First-principles data

## Nb3MnSi2Sn2 (space group P-6m2)
PET-OMat-S (machine-learned potential) results
C44: 119.7 GPa
Poisson's ratio (Voigt–Reuss–Hill average): 0.259
longitudinal acoustic velocity (polycrystalline average): 5.377 km/s
polycrystalline transverse sound velocity: 3.066 km/s
Debye temperature from elastic constants: 383.3 K